La2Ni3Ru (R-3m, #166) was studied in r²SCAN, where its calculated electronic band gap equals 0.00 eV. CuCrO4 (Imma) was studied in HSE, where its calculated electronic band gap equals 2.98 eV.